Formula  Space group  Functional  E$_{form}$ [eV atom⁻¹]
perovskite EuNiO$_3$  Pnma  r2SCAN  -2.17